Calculated properties

(111) facet of In2O3 in the bixbyite structure, hydroxylated to 3.4 bridging OH per nm², surface In atom (bonded to 5 O; 1.5 Å below the adsorbate-free surface's top heavy atom) beside the adsorbed product of the step O-H* + Si2Cl6 → O-Si(SiCl3)Cl2* + HCl (SiCl3 = trichlorosilyl), adsorbate coverage of 0.56 per nm² | r2SCAN ΔSCF on r2SCAN+rVV10 geometries (remark: its lab check passed, but had no case like this; its calibration, in a metal, may not carry over; the product may have lower forms) | core-level In 3d5/2 binding energy (from the vacuum level of the adsorbate-free surface, calibrated to one measured line) 448.74 eV
Li/Sc co-doped rocksalt ZnO with 8.33% Li and 8.33% Sc on the cation sites, zero stress, one Zn40Li4Sc4O48 special quasirandom structure (SQS) | r2SCAN+rVV10 | effective coordination number of O 5.9 | mean bond length of O 2.128 Å
InAl3P4 (P-43m), Cr substituting for Al, ordered alloy | HSE06 hybrid DFT | distance from the Cr atom to its nearest neighbour, P (charge +1) 2.34 Å | displacement of the Cr atom from the lattice site (charge +1) 0.01 Å | distance from the Cr atom to its nearest neighbour, P (charge 0) 2.39 Å | displacement of the Cr atom from the lattice site (charge 0) 0.02 Å | distance from the Cr atom to its nearest neighbour, P (charge -1) 2.44 Å | displacement of the Cr atom from the lattice site (charge -1) 0.00 Å
the aqueous half-reaction [Co(C3H4N2)(H2O)5]³⁺ + e⁻ ⇌ [Co(C3H4N2)(H2O)5]²⁺, ligand, in any protonation state: imidazole | r2SCAN-D4/SMD//B3LYP-D4 with no outer waters and a literature proton hydration energy (remark: the same calculation in ωB97M-V/SMD missed its lab check; the method's mean absolute error on like measurements is 0.26 V; a species may have a lower form) | standard reduction potential vs SHE 1.68 V
vacant O site near the boundary between HfO2/SiO2 and a Si0.5Ge0.5(001) layer constrained to the in-plane Si lattice constant, 0.3 Å into the Si0.5Ge0.5 from interface 1, the upper (001) face of Si0.5Ge0.5 against SiO2, total charge 0, reaction: Si-Si + HF → Si-F + H-Si | HSE06 hybrid DFT (remark: one path at one site in one model; an end point may not be fully relaxed; not checked against measurements) | energy of the initial state relative to the neutral site alone and HF in the gas 0.56 eV | energy of the final state relative to the neutral site alone and HF in the gas -0.12 eV
alpha-quartz SiO2 (P3221), Al substituting for Si adjacent to an O monovacancy, overall spin moment 0 μB when the defect charge is +1, 1 μB when it is 0, metastable arrangement when it is 0 | r2SCAN meta-GGA (remark: one charge is never the lowest (negative U)) | mass-weighted displacement ΔQ between the charge states (+1/0) 4.03 amu^½ Å | largest displacement of an atom between the charge states (+1/0) 0.66 Å
HfZrO4 (Pc), Al substituting for Hf adjacent to a H interstitial defect, polar orthorhombic phase, Hf and Zr in alternate (001) planes, charge -1, spin 1/2, about C1 symmetry, nucleus: O with 2 Hf at 2.13 to 2.26 Å and 2 Zr at 2.15 to 2.21 Å, 2.21 Å from the atom with the most spin | PBEsol on HSE06 geometries (remark: this charge is never the stable one) | isotropic ¹⁷O hyperfine coupling a -3.81 MHz | axial ¹⁷O hyperfine coupling b (A∥ = a + 2b) -4.19 MHz | net spin on the atom (in its Voronoi cell) 0.057 electrons
unmodified platinum (111), ordered monolayer of the phosphonic acid C4H11O3P (R-PO(OH)2 → RPO3* + H2, R = butyl), 2-molecule cell, 4.28 molecules/nm² | BEEF-vdW on rev-vdW-DF2 geometries (remark: not checked against measurements) | reaction energy per molecule (from the uncoated surface and the gas, negative if favourable) 0.47 eV | work function of the uncoated surface 5.92 eV
amorphous In-Ga mixed oxide with a molar In-to-Ga ratio of 1:1, O atom (bonded to 3 Ga; 3.95 Å from the defect) at an O vacancy (charge 0; the missing O was bonded to 3 Ga; nearest metals Ga at 1.4 Å, Ga at 1.9 Å, Ga at 2.3 Å, In at 3.4 Å and Ga at 3.7 Å) | HSE06 on r2SCAN geometries (remark: such values missed their lab check; a learned potential made the glass) | quadrupole coupling C_Q of ¹⁷O 6.39 MHz
the reaction ScCp2Cl* → ScCpCl* + (Cp)* on Al/Sc-terminated Al3Sc(111) precovered with 10.3 Sc per nm², 2.03 nm² cell | harmonic transition-state theory on RPBE//rev-vdW-DF2 (remark: the program warned about an electronic state; an adsorbed state may be short-lived; it may split as it lands; DFT didn't follow the whole path; may be too fast, as any rise to the separated fragments isn't counted) | log10 of the forward rate constant in s⁻¹ (200 °C) 7.1 | log10 of the forward rate constant in s⁻¹ (300 °C) 8.1 | log10 of the forward rate constant in s⁻¹ (400 °C) 8.9
bond-breaking step that turns adsorbed HfH(NH2)Cl into adsorbed HfH(NH2) plus chlorine adatom on Hf/N-terminated HfN(100) | r2SCAN+rVV10//rev-vdW-DF2 (remark: this method puts whole depositions too far uphill) | reaction energy (each species adsorbed separately) 0.35 eV
Be/Ge co-substituted wurtzite AlN with cation-site fractions of 25% Be and 25% Ge, 0 GPa, one Al24Be12Ge12N48 quasirandom supercell, spatially uniform +P to −P switching through P6_3/mmc | r2SCAN+rVV10 | volume per cation site (at the transition state) 19.16 Å³ | c/a ratio (at the transition state) 1.387 | computed band gap (at the transition state) 1.48 eV
Mg-doped GaP (F-43m, 6.25% of Ga sites substituted, 1.5×10²¹ cm⁻³), periodic charge-neutral doping, pristine r2SCAN lattice constants, SOC not included | LAK on r2SCAN geometries (remark: not checked against measurements) | dopant scattering potential for holes (rms matrix element times cell volume, between states 0.81 Å⁻¹ apart and 0.29 eV from the band edge) 55 eV Å³
bare (001) surface of the monoclinic polymorph of ZrO2, ordered monolayer of the carboxylic acid C13H26O2 (R-COOH → RCOO* + H*, R = dodecyl, H* on a surface anion), 2-molecule cell, 2.48 molecules/nm² | rev-vdW-DF2 (remark: includes a rearrangement of the surface) | number of gauche bonds in the tails 0 per cell | mean number of bonds to the surface 3 per molecule | mean bond length from the molecule's O to the surface's Zr 2.34 Å
beta-Ga2O3 (C2/m), Li substituting for Ga adjacent to Ti substituting for Ga, charge +1, spin 1, on the Ga site with 4 O at a mean 1.84 Å and the Ga site with 6 O at a mean 2.00 Å, about C1 symmetry, nucleus: O with 2 Ga at 1.89 to 2.01 Å and 1 Li at 1.95 Å, 3.06 Å from the atom with the most spin | HSE06 hybrid DFT | net p spin on the atom (in its PAW sphere) 0.651 electrons
gaseous AsMe2(tBu), name: (tert-butyl)dimethylarsine | ωB97M-V//ωB97X-D3(BJ) | vertical ionization energy 8.24 eV | adiabatic ionization energy 7.65 eV
Gd-substituted polar orthorhombic ZrO2 with Gd on 12.5% of cation sites and 3.12% of the O sites vacant to compensate it, (001) film, +2% biaxial strain, Zr28Gd4O62 SQS cell, single domain, axis 1 = long axis, axis 3 ∥ P (fluorite reference) | r2SCAN meta-GGA (remark: not checked against measurements; a more distorted form of the stress-free polar phase is lower) | elastic constant C44 67 GPa | elastic constant C55 44 GPa | elastic constant C66 77 GPa
a-InGaZnO (In:Ga:Zn = 2:3:1), O atom (bonded to 1 In and 2 Ga; 3.02 Å from the defect) at an O vacancy holding two H (charge +2; as one H on metal and a hydroxyl; the missing O was bonded to 2 In and 2 Ga; nearest metals Ga at 1.9 Å, Ga at 2.4 Å, In at 2.5 Å, In at 3.0 Å and In at 3.4 Å) | HSE06 on r2SCAN geometries (remark: such values missed their lab check; a learned potential made the glass) | quadrupole coupling C_Q of ¹⁷O 4.17 MHz
WOF4 + BCl3 → W(BCl2O)ClF4 (addition, gas phase) | ωB97X-D3(BJ) | Hirshfeld charge on the W in the product 0.91 e | Hirshfeld charge on the B in the product 0.24 e
an extra O atom in amorphous NbN, in one cell, at the most stable site, with nearby atoms Nb 2.09, Nb 2.17, Nb 2.19, Nb 2.26, Nb 2.35 Å away, without zero-point energy | RPBE on rescaled r2SCAN geometries (remark: not checked against measurements; a cell of the glass isn't fully settled; a learned potential made the glass) | solution energy at the most stable site (per atom, from triplet O2 gas) -3.38 eV
magnesium and tin co-doped GaN, hexagonal BN-like polymorph with planarity enforced, 4.17% and 4.17% of cation sites respectively, zero stress, one Ga44Mg2Sn2N48 special quasirandom structure (SQS) | r2SCAN+rVV10 | mean Bader charge of Ga 1.70 e | mean Bader charge of Mg 1.71 e | mean Bader charge of Sn 2.16 e | mean Bader charge of N -1.72 e
monoclinic HfO2 (P21/c), C on O's site next to Sn on Hf's site, on the O site with 3 Hf neighbours at a mean 2.08 Å, net spin 0 μB at charge +2 and 1 μB at charge +1, in a metastable form at charge +2 | HISS + one-dimensional multiphonon theory with HSE06 coupling (remark: a lower electronic state was found; one charge is never the lowest (negative U); other routes probably dominate; such values missed their lab check badly, and real capture can be far faster) | direct multiphonon capture cross-section at 300 K (electron capture at charge +2) 7e-24 cm²
β-Si3N4(0001) functionalized with 6.0 NH2 and 6.0 NH per square nanometer, reaction N-Ta(NH2)(NMe2)3* + NH3 → N-Ta(NH2)2(NMe2)2* + HNMe2 (co-reactant's ligand exchange; following N-H* + Ta(NMe2)5 → N-Ta(NMe2)4* + HNMe2 and then N-Ta(NMe2)4* + NH3 → N-Ta(NH2)(NMe2)3* + HNMe2; the grafted Ta is bonded to one NH of the surface), computational cell spanning 1.50 nm^2 | r2SCAN+rVV10 | zero-point correction to the activation barrier (from the adsorbed state) -0.16 eV | zero-point correction to the transition-state energy (relative to the separated reactants) -0.03 eV | zero-point correction to the adsorption energy before reaction 0.13 eV | zero-point correction to the reaction energy (from the separated reactants to the separated products) 0.10 eV
InAlP2 (P-4m2) with Ge on 6.25% of the Al sites (6.8×10²⁰ cm⁻³), ordered alloy, periodic array of neutral dopants, at the undoped r2SCAN lattice, no spin-orbit coupling | TASK on r2SCAN geometries (remark: not checked against measurements) | computed mean energy of the minority-spin impurity band in the gap (above the valence band edge) 2.30 eV | computed bottom of the minority-spin impurity band in the gap (above the valence band edge) 2.15 eV | computed top of the minority-spin impurity band in the gap (above the valence band edge) 2.38 eV | filling of the minority-spin impurity band in the gap 0.0 % | share on Ge of the minority-spin impurity band in the gap 30 % | share on Ge's neighbors of the minority-spin impurity band in the gap 43 %
amorphous Ga-Zn oxide (Ga:Zn = 2:1), Ga atom (bonded to 4 O at 1.84 to 1.89 Å) (the higher in coupling of 2 such), defect-free, quenched sample 4 | HSE06 on r2SCAN geometries (remark: such values missed their lab check; a learned potential made the glass) | quadrupole coupling C_Q of ⁷¹Ga 26.0 MHz
AlN, P substituting for Al, μ_tot(q = +2) = 0 μB, μ_tot(q = +1) = 1 μB | DD-r2SCAN (remark: one charge is never the lowest (negative U); from an extrapolated curve; such barriers missed their lab check, and real ones can be far lower) | classical capture barrier from the configuration-coordinate curves (electron capture at charge +2) 0.00 eV | Marcus capture barrier (electron capture at charge +2) 0.02 eV | Marcus capture barrier (hole capture at charge +1) 1.70 eV
cyclic surface species cyclo[CH2CH2CH2CH2CH2CH] on the mixed silicon/titanium-terminated Ti5Si3(0001) face | optB88-vdW//rev-vdW-DF2 (remark: the same calculation in rev-vdW-DF2 missed its lab check; the program warned about an electronic state) | formation energy (against CH4(g) and H2(g)) 2.79 eV
N2 adsorbed on Ir(111) precovered with 1.9 (EtCp) per nm², 1.61 nm² cell | optB88-vdW//rev-vdW-DF2 (remark: the same calculation in rev-vdW-DF2 missed its lab check on clean surfaces) | adsorption energy (negative if bound) -0.51 eV
gas-phase reaction HfCl4 + PH3 → Hf(PH2)Cl3 + HCl | r2SCAN-D4//ωB97X-D3(BJ) (remark: the same calculation in ωB97M-V missed its lab check on activation energies; the saddle lies below the separated products) | activation enthalpy at 298 K (from separated reactants, singlet path) 131.4 kJ/mol
gas-phase reaction MoO2(acac)2 + NH3 ⟶ Mo(NH2O)(acac)2(OH), an addition, acac: acetylacetonate | r2SCAN-D4//ωB97X-D3(BJ) (remark: not checked against measurements) | activation enthalpy at 298 K (from separated reactants, triplet path) 277.4 kJ/mol
near-interface Ga_Si in a-SiO2/a-InGaZnO4 (model 2), 2.8 Å into the amorphous SiO2 from interface 1, at a site bonded to 4 O, Fermi level at the VBM of amorphous InGaZnO4, against α-Ga and Si | r2SCAN meta-GGA (remark: one site in one model; not checked against measurements) | formation energy (charge -1) 5.77 eV
perovskite SrZrO3 with 2 K for Sr and 1 O vacancy per 8 formula units, most stable of the arrangements considered, mechanically free, symmetry Pm, pseudocubic a, b, c from shortest to longest | DFT-LDA (remark: the same calculation in PBEsol on the r2SCAN+rVV10 structure missed its lab check) | optical permittivity along a 4.54 | optical permittivity along b 4.49 | optical permittivity along c 4.60